Calculated properties

Calculations on Cu1 Na2 O2 Tl1 in #107 with TASK yield a calculated band gap of 0.99 eV.

With HSE03, we obtain for AgPtPd2 in P4/mmm (on the lattice of MgPtPd2) a calculated band gap of 0.00 eV.